Relaxed structures from a DFT study of the reaction O-SnI3* + H2O → O-SnI2(OH)* + HI (co-reactant's ligand exchange; following O-H* + SnI4 → O-SnI3* + HI; the grafted Sn is bonded to one O and one OH of the surface) on hydroxylated rutile SnO2(110), with 4.7 terminal OH and 4.7 bridging OH per nm²

They can include metastable forms, forms that only their symmetry keeps from distorting, and reference structures, such as a clean host or a free molecule. Many lattices were held, and may come from another functional. Learned potentials proposed many of the starting structures, and made any amorphous part.

A slab (25 H, 3 I, 109 O and 49 Sn atoms), relaxed in r2SCAN+rVV10 with the first 90 atoms held:
186
Lattice="11.7086 0 0 4.0184 10.9974 0 0 0 30" pbc="T T F"
H 0.828 0.143 6.003
H 3.453 1.976 6.006
H 6.062 3.806 6
H 8.692 5.643 6.003
H 11.317 7.475 6.007
H 13.927 9.304 6.001
O 2.922 1.295 6.444
O 5.537 3.125 6.444
O 8.164 4.962 6.444
O 10.786 6.794 6.445
O 13.402 8.622 6.445
O 4.319 10.459 6.444
H 6.565 1.755 6.693
H 9.187 3.588 6.692
H 11.807 5.422 6.694
H 2.718 7.256 6.695
H 5.341 9.089 6.694
H 7.963 10.921 6.693
O 7.095 1.01 7.107
O 9.716 2.843 7.107
O 12.337 4.676 7.109
O 3.249 6.51 7.108
O 5.871 8.343 7.108
O 8.492 10.176 7.108
O 9.669 0.12 8.24
O 12.29 1.953 8.241
O 3.202 3.786 8.242
O 5.824 5.618 8.24
O 8.445 7.452 8.241
O 11.066 9.284 8.242
Sn 2.659 1.777 8.392
Sn 5.279 3.61 8.392
Sn 7.901 5.443 8.391
Sn 10.522 7.275 8.392
Sn 13.143 9.109 8.392
Sn 4.056 10.942 8.392
Sn 8.5 1.793 8.464
Sn 11.122 3.626 8.466
Sn 2.034 5.459 8.466
Sn 4.655 7.292 8.465
Sn 7.277 9.125 8.466
Sn 9.898 10.958 8.466
O 4.719 1.633 8.638
O 7.339 3.466 8.635
O 9.961 5.299 8.638
O 12.582 7.132 8.638
O 3.494 8.965 8.635
O 6.116 10.798 8.637
O 7.262 0.776 9.745
O 9.883 2.609 9.745
O 12.504 4.442 9.746
O 3.417 6.274 9.746
O 6.038 8.107 9.745
O 8.659 9.94 9.746
O 11.658 0.071 10.449
O 2.571 1.904 10.45
O 5.192 3.738 10.449
O 7.813 5.57 10.449
O 10.434 7.403 10.45
O 13.056 9.236 10.45
Sn 1.314 0.911 11.747
O 5.114 1.058 11.712
Sn 3.936 2.744 11.747
O 7.735 2.891 11.712
Sn 6.556 4.577 11.747
O 10.356 4.724 11.713
Sn 9.178 6.41 11.747
O 12.977 6.557 11.713
Sn 11.799 8.243 11.747
O 3.89 8.39 11.713
Sn 14.42 10.076 11.748
O 6.511 10.223 11.714
Sn 7.173 0.904 11.802
Sn 9.794 2.737 11.802
Sn 12.415 4.57 11.802
Sn 3.328 6.403 11.802
Sn 5.949 8.236 11.802
Sn 8.57 10.069 11.802
O 9.226 0.759 11.857
O 11.847 2.592 11.857
O 2.76 4.425 11.858
O 5.381 6.258 11.858
O 8.002 8.091 11.858
O 10.623 9.924 11.857
O 2.657 1.782 13.054
O 5.278 3.615 13.054
O 7.899 5.448 13.054
O 10.52 7.28 13.054
O 13.141 9.114 13.054
O 4.054 10.947 13.054
O 7.122 0.977 13.855
O 9.746 2.809 13.856
O 12.361 4.642 13.856
O 3.274 6.477 13.851
O 5.898 8.313 13.852
O 8.52 10.144 13.854
O 3.174 3.828 15.046
O 5.798 5.665 15.042
O 8.418 7.495 15.049
O 11.039 9.326 15.05
Sn 11.696 0.021 15.105
O 9.643 0.163 15.052
Sn 2.609 1.85 15.106
O 12.265 2 15.05
Sn 5.23 3.686 15.105
Sn 7.85 5.518 15.109
Sn 10.471 7.349 15.107
Sn 13.091 9.184 15.107
Sn 5.845 0.011 15.169
O 4.667 1.698 15.205
Sn 8.468 1.846 15.168
O 7.289 3.531 15.2
Sn 11.088 3.679 15.174
O 9.909 5.363 15.202
Sn 13.708 5.508 15.159
O 12.532 7.196 15.208
Sn 4.621 7.345 15.158
O 3.442 9.03 15.201
Sn 7.245 9.177 15.163
O 6.065 10.863 15.201
O 7.217 0.843 16.465
O 9.838 2.68 16.473
O 12.455 4.527 16.479
O 3.37 6.337 16.456
O 5.985 8.182 16.462
O 8.61 10.003 16.469
O 11.609 0.151 17.166
O 2.511 1.987 17.172
O 5.137 3.825 17.162
O 7.761 5.647 17.173
O 10.386 7.468 17.172
O 12.995 9.313 17.174
O 5.061 1.111 18.252
O 7.685 2.95 18.266
O 10.31 4.789 18.288
O 12.959 6.636 18.334
O 3.814 8.443 18.258
O 6.461 10.291 18.28
Sn 3.912 2.788 18.443
Sn 14.385 10.133 18.447
Sn 1.278 0.964 18.459
Sn 7.121 0.975 18.526
Sn 9.743 2.814 18.539
Sn 6.526 4.62 18.465
Sn 12.366 4.65 18.544
Sn 3.297 6.464 18.51
Sn 9.14 6.46 18.466
Sn 5.887 8.317 18.516
Sn 11.759 8.293 18.457
Sn 8.519 10.137 18.536
O 9.199 0.805 18.679
O 11.826 2.64 18.704
O 2.74 4.467 18.699
O 5.362 6.301 18.669
O 7.966 8.135 18.699
O 10.593 9.964 18.677
O 2.703 1.73 19.823
O 5.315 3.541 19.793
O 7.928 5.406 19.822
O 10.55 7.248 19.818
O 13.132 9.135 19.821
O 4.077 10.91 19.809
H 3.245 0.969 20.226
H 5.847 2.795 20.218
H 8.46 4.656 20.241
H 11.083 6.502 20.242
H 4.597 10.149 20.221
H 13.613 8.474 20.365
O 5.508 8.751 20.438
O 6.846 1.455 20.476
O 9.456 3.298 20.484
O 12.131 5.193 20.478
O 3.179 6.906 20.54
O 8.294 10.687 20.478
H 6.294 0.78 20.901
H 8.939 2.609 20.929
H 11.725 4.501 21.021
H 2.697 6.199 21.005
H 7.913 9.991 21.039
H 2.357 2.756 21.629
O 5.102 5.595 21.929
Sn 4.95 7.554 21.906
H 5.815 5.346 22.532
I 2.068 3.34 23.117
I 7.272 8.073 23.322
I 14.735 8.785 23.34

A slab (25 H, 3 I, 109 O and 49 Sn atoms), relaxed in r2SCAN+rVV10 with the first 90 atoms held:
186
Lattice="11.7086 0 0 4.0184 10.9974 0 0 0 30" pbc="T T F"
H 0.828 0.143 6.003
H 3.453 1.976 6.006
H 6.062 3.806 6
H 8.692 5.643 6.003
H 11.317 7.475 6.007
H 13.927 9.304 6.001
O 2.922 1.295 6.444
O 5.537 3.125 6.444
O 8.164 4.962 6.444
O 10.786 6.794 6.445
O 13.402 8.622 6.445
O 4.319 10.459 6.444
H 6.565 1.755 6.693
H 9.187 3.588 6.692
H 11.807 5.422 6.694
H 2.718 7.256 6.695
H 5.341 9.089 6.694
H 7.963 10.921 6.693
O 7.095 1.01 7.107
O 9.716 2.843 7.107
O 12.337 4.676 7.109
O 3.249 6.51 7.108
O 5.871 8.343 7.108
O 8.492 10.176 7.108
O 9.669 0.12 8.24
O 12.29 1.953 8.241
O 3.202 3.786 8.242
O 5.824 5.619 8.24
O 8.445 7.452 8.241
O 11.066 9.284 8.242
Sn 2.659 1.777 8.392
Sn 5.279 3.61 8.392
Sn 7.901 5.443 8.391
Sn 10.522 7.275 8.392
Sn 13.143 9.109 8.392
Sn 4.056 10.942 8.392
Sn 8.5 1.793 8.464
Sn 11.122 3.626 8.466
Sn 2.034 5.459 8.466
Sn 4.655 7.292 8.465
Sn 7.277 9.125 8.466
Sn 9.898 10.958 8.466
O 4.719 1.633 8.638
O 7.339 3.466 8.635
O 9.961 5.299 8.638
O 12.582 7.132 8.639
O 3.494 8.965 8.635
O 6.116 10.798 8.637
O 7.262 0.776 9.745
O 9.883 2.609 9.745
O 12.504 4.442 9.746
O 3.417 6.274 9.745
O 6.038 8.107 9.745
O 8.659 9.94 9.746
O 11.658 0.071 10.449
O 2.571 1.904 10.45
O 5.192 3.738 10.449
O 7.813 5.571 10.449
O 10.434 7.403 10.45
O 13.055 9.236 10.45
Sn 1.314 0.911 11.747
O 5.114 1.058 11.712
Sn 3.936 2.744 11.747
O 7.735 2.891 11.712
Sn 6.556 4.577 11.747
O 10.356 4.724 11.713
Sn 9.178 6.41 11.747
O 12.977 6.557 11.713
Sn 11.799 8.243 11.747
O 3.89 8.39 11.713
Sn 14.42 10.076 11.748
O 6.511 10.223 11.714
Sn 7.173 0.905 11.802
Sn 9.794 2.737 11.802
Sn 12.415 4.57 11.802
Sn 3.328 6.403 11.802
Sn 5.949 8.236 11.802
Sn 8.57 10.069 11.803
O 9.226 0.759 11.857
O 11.847 2.592 11.857
O 2.76 4.425 11.857
O 5.381 6.258 11.858
O 8.002 8.091 11.858
O 10.623 9.924 11.857
O 2.657 1.782 13.054
O 5.278 3.615 13.054
O 7.899 5.448 13.054
O 10.52 7.281 13.055
O 13.141 9.114 13.055
O 4.054 10.947 13.054
O 7.12 0.974 13.853
O 9.746 2.81 13.852
O 12.367 4.645 13.857
O 3.277 6.477 13.857
O 5.895 8.305 13.854
O 8.522 10.141 13.852
O 3.173 3.831 15.048
Sn 11.695 0.021 15.105
O 9.64 0.162 15.057
Sn 2.608 1.852 15.104
O 12.262 2.003 15.054
Sn 5.228 3.684 15.104
Sn 7.849 5.519 15.103
O 5.794 5.665 15.051
Sn 10.473 7.35 15.106
O 8.42 7.497 15.056
Sn 13.092 9.182 15.113
O 11.04 9.328 15.056
Sn 5.843 0.012 15.172
O 4.665 1.698 15.195
Sn 8.464 1.846 15.159
O 7.286 3.531 15.196
Sn 11.089 3.684 15.167
O 9.91 5.366 15.19
Sn 13.712 5.512 15.167
O 12.532 7.197 15.21
Sn 4.615 7.343 15.174
O 3.44 9.03 15.203
Sn 7.241 9.179 15.16
O 6.063 10.865 15.193
O 7.217 0.846 16.466
O 9.832 2.684 16.456
O 12.45 4.545 16.481
O 3.348 6.354 16.486
O 5.978 8.195 16.462
O 8.604 10.007 16.465
O 11.615 0.138 17.166
O 2.513 1.986 17.165
O 5.134 3.812 17.16
O 7.775 5.635 17.158
O 10.411 7.454 17.176
O 13.008 9.288 17.188
O 5.062 1.117 18.246
O 7.687 2.947 18.28
O 10.304 4.791 18.26
O 3.811 8.438 18.304
O 6.458 10.289 18.273
Sn 3.905 2.786 18.444
Sn 6.531 4.614 18.442
Sn 9.139 6.462 18.448
Sn 1.284 0.964 18.457
Sn 7.121 0.966 18.531
Sn 9.741 2.813 18.511
Sn 12.361 4.637 18.542
O 12.964 6.626 18.469
Sn 5.893 8.309 18.518
Sn 11.759 8.29 18.474
Sn 8.51 10.145 18.535
Sn 14.392 10.134 18.452
O 5.391 6.296 18.603
Sn 3.315 6.458 18.566
O 9.204 0.815 18.666
O 11.817 2.628 18.654
O 2.725 4.46 18.708
O 7.974 8.137 18.681
O 10.58 9.957 18.662
O 2.689 1.751 19.82
O 5.304 3.568 19.796
O 7.926 5.418 19.803
O 10.532 7.248 19.83
O 13.084 9.213 19.797
O 4.085 10.913 19.815
H 3.23 0.999 20.233
H 5.84 2.824 20.221
H 8.446 4.687 20.248
H 4.625 10.161 20.214
H 11.034 6.505 20.269
O 5.57 8.755 20.442
O 6.825 1.452 20.475
O 9.529 3.325 20.47
O 11.936 4.951 20.514
O 8.294 10.709 20.473
O 3.466 6.71 20.597
H 13.366 8.875 20.675
H 11.226 4.328 20.766
H 6.233 0.797 20.881
H 9.089 2.63 20.98
H 7.856 10.059 21.048
H 3.058 5.945 21.133
H 13.244 4.747 21.563
H 2.859 4.014 21.993
O 2.398 4.86 22.033
Sn 4.854 7.739 21.981
I 5.826 5.358 22.828
I 14.219 8.724 23.034
I 6.54 9.338 23.542

A slab (25 H, 3 I, 109 O and 49 Sn atoms), relaxed in r2SCAN+rVV10 with the first 90 atoms held:
186
Lattice="11.7086 0 0 4.0184 10.9974 0 0 0 30" pbc="T T F"
H 0.828 0.143 6.003
H 3.453 1.976 6.006
H 6.062 3.806 6
H 8.692 5.643 6.003
H 11.317 7.475 6.007
H 13.927 9.304 6.001
O 2.922 1.295 6.444
O 5.537 3.125 6.444
O 8.164 4.962 6.444
O 10.786 6.794 6.445
O 13.402 8.622 6.445
O 4.319 10.459 6.444
H 6.565 1.755 6.693
H 9.187 3.588 6.692
H 11.807 5.422 6.694
H 2.718 7.256 6.695
H 5.341 9.089 6.694
H 7.963 10.921 6.693
O 7.095 1.01 7.107
O 9.716 2.843 7.107
O 12.337 4.676 7.109
O 3.249 6.51 7.108
O 5.871 8.343 7.108
O 8.492 10.176 7.108
O 9.669 0.12 8.24
O 12.29 1.953 8.241
O 3.202 3.786 8.242
O 5.824 5.619 8.24
O 8.445 7.452 8.241
O 11.066 9.284 8.242
Sn 2.659 1.777 8.392
Sn 5.279 3.61 8.392
Sn 7.901 5.443 8.391
Sn 10.522 7.275 8.392
Sn 13.143 9.109 8.392
Sn 4.056 10.942 8.392
Sn 8.5 1.793 8.464
Sn 11.122 3.626 8.466
Sn 2.034 5.459 8.466
Sn 4.655 7.292 8.465
Sn 7.277 9.125 8.466
Sn 9.898 10.958 8.466
O 4.719 1.633 8.638
O 7.339 3.466 8.635
O 9.961 5.299 8.638
O 12.582 7.132 8.639
O 3.494 8.965 8.635
O 6.116 10.798 8.637
O 7.262 0.776 9.745
O 9.883 2.609 9.745
O 12.504 4.442 9.746
O 3.417 6.274 9.745
O 6.038 8.107 9.745
O 8.659 9.94 9.746
O 11.658 0.071 10.449
O 2.571 1.904 10.45
O 5.192 3.738 10.449
O 7.813 5.571 10.449
O 10.434 7.403 10.45
O 13.055 9.236 10.45
Sn 1.314 0.911 11.747
O 5.114 1.058 11.712
Sn 3.936 2.744 11.747
O 7.735 2.891 11.712
Sn 6.556 4.577 11.747
O 10.356 4.724 11.713
Sn 9.178 6.41 11.747
O 12.977 6.557 11.713
Sn 11.799 8.243 11.747
O 3.89 8.39 11.713
Sn 14.42 10.076 11.748
O 6.511 10.223 11.714
Sn 7.173 0.905 11.802
Sn 9.794 2.737 11.802
Sn 12.415 4.57 11.802
Sn 3.328 6.403 11.802
Sn 5.949 8.236 11.802
Sn 8.57 10.069 11.803
O 9.226 0.759 11.857
O 11.847 2.592 11.857
O 2.76 4.425 11.857
O 5.381 6.258 11.858
O 8.002 8.091 11.858
O 10.623 9.924 11.857
O 2.657 1.782 13.054
O 5.278 3.615 13.054
O 7.899 5.448 13.054
O 10.52 7.281 13.055
O 13.141 9.114 13.055
O 4.054 10.947 13.054
O 7.121 0.972 13.854
O 9.746 2.809 13.852
O 12.366 4.644 13.856
O 3.276 6.477 13.855
O 5.897 8.305 13.854
O 8.523 10.14 13.853
O 3.173 3.831 15.046
Sn 11.695 0.021 15.105
O 9.641 0.161 15.059
Sn 2.609 1.852 15.107
O 12.263 2.002 15.055
Sn 5.227 3.683 15.105
Sn 7.85 5.518 15.102
O 5.794 5.664 15.053
Sn 10.473 7.349 15.106
O 8.42 7.497 15.057
Sn 13.093 9.182 15.112
O 11.041 9.327 15.059
Sn 5.843 0.011 15.173
O 4.666 1.696 15.193
Sn 8.464 1.845 15.16
O 7.286 3.53 15.197
Sn 11.089 3.684 15.168
O 9.911 5.365 15.189
Sn 13.712 5.511 15.165
O 12.532 7.197 15.209
Sn 4.616 7.342 15.17
O 3.441 9.03 15.203
Sn 7.242 9.179 15.161
O 6.063 10.864 15.193
O 7.217 0.845 16.467
O 9.833 2.684 16.456
O 12.448 4.546 16.481
O 3.348 6.355 16.481
O 5.977 8.194 16.46
O 8.604 10.008 16.467
O 11.617 0.135 17.166
O 2.518 1.984 17.166
O 5.131 3.806 17.162
O 7.779 5.633 17.157
O 10.412 7.451 17.176
O 13.01 9.285 17.188
O 5.064 1.117 18.256
O 7.691 2.944 18.277
O 10.306 4.789 18.265
O 3.811 8.434 18.312
O 6.457 10.282 18.276
Sn 6.534 4.61 18.435
Sn 9.14 6.46 18.449
Sn 1.286 0.962 18.455
Sn 7.122 0.965 18.532
Sn 3.903 2.785 18.462
Sn 9.744 2.81 18.511
Sn 12.362 4.636 18.545
O 12.966 6.627 18.473
Sn 5.896 8.304 18.516
Sn 11.759 8.289 18.472
Sn 8.51 10.145 18.538
Sn 14.393 10.132 18.451
O 5.394 6.293 18.591
Sn 3.318 6.453 18.556
O 9.207 0.812 18.663
O 11.818 2.627 18.655
O 2.723 4.461 18.698
O 7.975 8.133 18.68
O 10.581 9.955 18.659
O 2.683 1.739 19.812
O 5.312 3.577 19.796
O 7.925 5.415 19.802
O 10.533 7.247 19.831
O 13.083 9.213 19.8
O 4.084 10.91 19.816
H 3.22 1 20.246
H 5.838 2.839 20.234
H 8.447 4.682 20.243
H 4.625 10.162 20.215
H 11.038 6.502 20.266
O 5.571 8.741 20.444
O 6.844 1.447 20.479
O 9.524 3.319 20.471
O 11.936 4.961 20.519
O 8.298 10.691 20.478
O 3.48 6.675 20.594
H 13.364 8.85 20.667
H 11.23 4.331 20.767
H 6.261 0.788 20.89
H 9.069 2.626 20.971
H 7.85 10.039 21.042
H 3.111 5.878 21.102
H 13.267 4.697 21.541
O 2.488 4.648 21.874
Sn 4.845 7.73 21.976
H 2.457 4.762 22.83
I 5.836 5.373 22.859
I 14.152 8.567 23.06
I 6.43 9.412 23.549

A slab (25 H, 3 I, 109 O and 49 Sn atoms), relaxed in r2SCAN+rVV10 with the first 90 atoms held:
186
Lattice="11.7086 0 0 4.0184 10.9974 0 0 0 30" pbc="T T F"
H 0.828 0.143 6.003
H 3.453 1.976 6.006
H 6.062 3.806 6
H 8.692 5.643 6.003
H 11.317 7.475 6.007
H 13.927 9.304 6.001
O 2.922 1.295 6.444
O 5.537 3.125 6.444
O 8.164 4.962 6.444
O 10.786 6.794 6.445
O 13.402 8.622 6.445
O 4.319 10.459 6.444
H 6.565 1.755 6.693
H 9.187 3.588 6.692
H 11.807 5.422 6.694
H 2.718 7.256 6.695
H 5.341 9.089 6.694
H 7.963 10.921 6.693
O 7.095 1.01 7.107
O 9.716 2.843 7.107
O 12.337 4.676 7.109
O 3.249 6.51 7.108
O 5.871 8.343 7.108
O 8.492 10.176 7.108
O 9.669 0.12 8.24
O 12.29 1.953 8.241
O 3.202 3.786 8.242
O 5.824 5.619 8.24
O 8.445 7.452 8.241
O 11.066 9.284 8.242
Sn 2.659 1.777 8.392
Sn 5.279 3.61 8.392
Sn 7.901 5.443 8.391
Sn 10.522 7.275 8.392
Sn 13.143 9.109 8.392
Sn 4.056 10.942 8.392
Sn 8.5 1.793 8.464
Sn 11.122 3.626 8.466
Sn 2.034 5.459 8.466
Sn 4.655 7.292 8.465
Sn 7.277 9.125 8.466
Sn 9.898 10.958 8.466
O 4.719 1.633 8.638
O 7.339 3.466 8.635
O 9.961 5.299 8.638
O 12.582 7.132 8.639
O 3.494 8.965 8.635
O 6.116 10.798 8.637
O 7.262 0.776 9.745
O 9.883 2.609 9.745
O 12.504 4.442 9.746
O 3.417 6.274 9.745
O 6.038 8.107 9.745
O 8.659 9.94 9.746
O 11.658 0.071 10.449
O 2.571 1.904 10.45
O 5.192 3.738 10.449
O 7.813 5.571 10.449
O 10.434 7.403 10.45
O 13.055 9.236 10.45
Sn 1.314 0.911 11.747
O 5.114 1.058 11.712
Sn 3.936 2.744 11.747
O 7.735 2.891 11.712
Sn 6.556 4.577 11.747
O 10.356 4.724 11.713
Sn 9.178 6.41 11.747
O 12.977 6.557 11.713
Sn 11.799 8.243 11.747
O 3.89 8.39 11.713
Sn 14.42 10.076 11.748
O 6.511 10.223 11.714
Sn 7.173 0.905 11.802
Sn 9.794 2.737 11.802
Sn 12.415 4.57 11.802
Sn 3.328 6.403 11.802
Sn 5.949 8.236 11.802
Sn 8.57 10.069 11.803
O 9.226 0.759 11.857
O 11.847 2.592 11.857
O 2.76 4.425 11.857
O 5.381 6.258 11.858
O 8.002 8.091 11.858
O 10.623 9.924 11.857
O 2.657 1.782 13.054
O 5.278 3.615 13.054
O 7.899 5.448 13.054
O 10.52 7.281 13.055
O 13.141 9.114 13.055
O 4.054 10.947 13.054
O 3.277 6.481 13.848
O 7.121 0.977 13.855
O 9.744 2.811 13.856
O 12.359 4.641 13.853
O 5.901 8.312 13.855
O 8.516 10.142 13.857
O 12.264 2.005 15.049
O 3.171 3.83 15.044
O 5.795 5.667 15.048
O 11.035 9.329 15.049
Sn 11.695 0.025 15.102
O 9.64 0.166 15.059
Sn 2.608 1.851 15.108
Sn 5.227 3.687 15.105
Sn 7.849 5.522 15.106
Sn 10.471 7.352 15.111
O 8.42 7.501 15.055
Sn 13.089 9.183 15.102
Sn 5.84 0.012 15.168
O 4.665 1.699 15.202
Sn 8.464 1.85 15.168
O 7.286 3.534 15.199
Sn 11.086 3.683 15.172
O 9.909 5.368 15.201
Sn 13.705 5.51 15.15
O 12.529 7.196 15.198
Sn 4.622 7.351 15.161
O 3.441 9.035 15.201
Sn 7.241 9.18 15.175
O 6.062 10.865 15.199
O 3.36 6.345 16.445
O 7.21 0.843 16.465
O 9.835 2.689 16.47
O 12.447 4.542 16.476
O 5.981 8.189 16.475
O 8.602 10.018 16.483
O 11.616 0.157 17.161
O 2.516 1.976 17.171
O 5.134 3.813 17.162
O 7.772 5.653 17.165
O 10.395 7.479 17.183
O 12.993 9.292 17.162
O 7.68 2.957 18.243
O 5.061 1.125 18.289
O 10.313 4.799 18.303
O 3.81 8.439 18.257
O 6.438 10.282 18.309
Sn 6.529 4.624 18.442
O 12.961 6.65 18.373
Sn 14.383 10.13 18.411
Sn 1.274 0.974 18.468
Sn 7.119 0.985 18.523
Sn 3.9 2.797 18.455
Sn 9.737 2.821 18.535
Sn 12.367 4.655 18.544
Sn 3.297 6.464 18.49
Sn 9.142 6.471 18.465
Sn 5.88 8.303 18.547
Sn 11.759 8.311 18.479
O 5.362 6.293 18.63
Sn 8.502 10.151 18.554
O 9.2 0.812 18.659
O 11.816 2.647 18.701
O 2.731 4.471 18.651
O 7.962 8.139 18.714
O 10.579 9.978 18.707
O 2.68 1.759 19.821
O 5.303 3.59 19.805
O 7.934 5.406 19.802
O 10.55 7.257 19.834
O 13.168 9.136 19.78
O 4.051 10.917 19.809
H 3.21 1.013 20.249
H 5.832 2.857 20.242
H 8.46 4.659 20.23
H 4.583 10.168 20.221
H 11.086 6.521 20.259
O 6.925 1.532 20.469
O 9.416 3.255 20.488
O 12.159 5.166 20.495
O 5.457 8.692 20.477
O 8.237 10.664 20.497
O 3.336 6.655 20.552
H 12.989 9.664 20.621
H 8.767 2.619 20.837
H 6.541 0.832 21.015
H 11.729 4.471 21.012
H 2.526 6.302 20.966
H 7.719 10.004 20.982
H 9.831 0.147 21.902
O 13.07 10.572 21.945
Sn 4.524 7.772 21.986
H 13.271 9.937 22.656
I 6.136 5.825 22.88
I 5.087 10.15 23.341
I 13.845 7.433 23.451

A slab (25 H, 3 I, 109 O and 49 Sn atoms), relaxed in r2SCAN+rVV10 with the first 90 atoms held:
186
Lattice="11.7086 0 0 4.0184 10.9974 0 0 0 30" pbc="T T F"
H 0.828 0.143 6.003
H 3.453 1.976 6.006
H 6.062 3.806 6
H 8.692 5.643 6.003
H 11.317 7.475 6.007
H 13.927 9.304 6.001
O 2.922 1.295 6.444
O 5.537 3.125 6.444
O 8.164 4.962 6.444
O 10.786 6.794 6.445
O 13.402 8.622 6.445
O 4.319 10.459 6.444
H 6.565 1.755 6.693
H 9.187 3.588 6.692
H 11.807 5.422 6.694
H 2.718 7.256 6.695
H 5.341 9.089 6.694
H 7.963 10.921 6.693
O 7.095 1.01 7.107
O 9.716 2.843 7.107
O 12.337 4.676 7.109
O 3.249 6.51 7.108
O 5.871 8.343 7.108
O 8.492 10.176 7.108
O 9.669 0.12 8.24
O 12.29 1.953 8.241
O 3.202 3.786 8.242
O 5.824 5.618 8.24
O 8.445 7.452 8.241
O 11.066 9.284 8.242
Sn 2.659 1.777 8.392
Sn 5.279 3.61 8.392
Sn 7.901 5.443 8.391
Sn 10.522 7.275 8.392
Sn 13.143 9.109 8.392
Sn 4.056 10.942 8.392
Sn 8.5 1.793 8.464
Sn 11.122 3.626 8.466
Sn 2.034 5.459 8.466
Sn 4.655 7.292 8.465
Sn 7.277 9.125 8.466
Sn 9.898 10.958 8.466
O 4.719 1.633 8.638
O 7.339 3.466 8.635
O 9.961 5.299 8.638
O 12.582 7.132 8.638
O 3.494 8.965 8.635
O 6.116 10.798 8.637
O 7.262 0.776 9.745
O 9.883 2.609 9.745
O 12.504 4.442 9.746
O 3.417 6.274 9.746
O 6.038 8.107 9.745
O 8.659 9.94 9.746
O 11.658 0.071 10.449
O 2.571 1.904 10.45
O 5.192 3.738 10.449
O 7.813 5.57 10.449
O 10.434 7.403 10.45
O 13.056 9.236 10.45
Sn 1.314 0.911 11.747
O 5.114 1.058 11.712
Sn 3.936 2.744 11.747
O 7.735 2.891 11.712
Sn 6.556 4.577 11.747
O 10.356 4.724 11.713
Sn 9.178 6.41 11.747
O 12.977 6.557 11.713
Sn 11.799 8.243 11.747
O 3.89 8.39 11.713
Sn 14.42 10.076 11.748
O 6.511 10.223 11.714
Sn 7.173 0.904 11.802
Sn 9.794 2.737 11.802
Sn 12.415 4.57 11.802
Sn 3.328 6.403 11.802
Sn 5.949 8.236 11.802
Sn 8.57 10.069 11.802
O 9.226 0.759 11.857
O 11.847 2.592 11.857
O 2.76 4.425 11.858
O 5.381 6.258 11.858
O 8.002 8.091 11.858
O 10.623 9.924 11.857
O 2.657 1.782 13.054
O 5.278 3.615 13.054
O 7.899 5.448 13.054
O 10.52 7.28 13.054
O 13.141 9.114 13.054
O 4.054 10.947 13.054
O 3.282 6.473 13.85
O 7.127 0.963 13.854
O 9.75 2.802 13.852
O 12.367 4.636 13.854
O 5.908 8.302 13.855
O 8.526 10.132 13.857
Sn 11.701 0.017 15.106
O 9.646 0.159 15.071
Sn 2.614 1.842 15.108
O 12.269 1.996 15.062
Sn 5.232 3.678 15.105
O 3.178 3.823 15.055
Sn 7.854 5.511 15.104
O 5.799 5.661 15.062
Sn 10.476 7.342 15.105
O 8.421 7.491 15.063
Sn 13.099 9.176 15.106
O 11.044 9.321 15.068
Sn 5.846 0.003 15.174
O 4.671 1.691 15.196
Sn 8.466 1.843 15.164
O 7.289 3.527 15.187
Sn 11.092 3.676 15.17
O 9.913 5.358 15.189
Sn 13.713 5.505 15.157
O 12.535 7.19 15.199
Sn 4.627 7.345 15.16
O 3.449 9.028 15.191
Sn 7.248 9.173 15.172
O 6.068 10.856 15.193
O 7.2 0.859 16.466
O 9.83 2.688 16.46
O 12.456 4.531 16.475
O 3.365 6.355 16.453
O 5.976 8.2 16.478
O 8.594 10.02 16.483
O 11.654 0.113 17.172
O 2.542 1.939 17.169
O 5.15 3.777 17.165
O 7.782 5.613 17.162
O 10.403 7.437 17.168
O 13.038 9.269 17.171
O 7.69 2.929 18.271
O 10.328 4.777 18.294
O 3.833 8.432 18.309
O 5.057 1.083 18.381
Sn 6.539 4.596 18.443
O 12.97 6.621 18.379
Sn 11.774 8.27 18.444
Sn 14.403 10.123 18.44
O 6.49 10.273 18.405
Sn 1.297 0.955 18.475
Sn 7.14 0.95 18.533
Sn 3.908 2.773 18.461
Sn 9.747 2.805 18.525
Sn 12.389 4.618 18.544
Sn 9.155 6.43 18.456
Sn 3.309 6.458 18.507
Sn 5.906 8.285 18.546
O 9.224 0.799 18.635
O 2.758 4.475 18.641
O 5.376 6.273 18.642
O 10.625 9.946 18.578
Sn 8.546 10.1 18.564
O 11.809 2.619 18.65
O 7.974 8.089 18.667
O 2.585 1.894 19.777
O 5.321 3.555 19.801
O 7.932 5.388 19.814
O 10.558 7.235 19.82
O 13.087 9.203 19.785
O 4.083 10.896 19.829
H 5.84 2.826 20.248
H 8.46 4.638 20.238
H 11.09 6.494 20.24
H 4.603 10.149 20.24
O 6.944 1.431 20.491
O 9.467 3.279 20.478
O 12.146 5.103 20.496
O 5.549 8.641 20.493
O 3.283 6.754 20.561
H 13.416 8.8 20.612
O 8.616 10.212 20.58
H 2.866 1.58 20.734
H 8.914 2.603 20.901
H 6.486 0.722 20.967
H 11.629 4.423 20.954
H 2.685 6.121 20.995
H 8.288 9.394 20.981
H 3.944 0.321 21.527
O 3.48 1.102 21.956
Sn 4.813 7.626 22.008
H 2.895 0.712 22.618
I 5.185 5.099 22.876
I 14.335 8.901 23.051
I 6.751 8.83 23.637
